{"compound": "a-SiO2 with an OH site density of 4.1 sites/nm²", "system": "H2 adsorbed on a full inhibitor layer of hexamethyldisilazane (bound by SiMe3(NHSiMe3) + H* → SiC3H9* + SiC3H11N; 2.8 per nm²), supercell area of 1.45 nm²", "method": "rev-vdW-DF2//r2SCAN+rVV10", "remark": "r2SCAN+rVV10 missed its lab check on layers' densities and losses; one patch of a glass that a learned potential made; the slab has a lower form", "molecular E_ads, negative for exothermic adsorption [eV]": -0.03}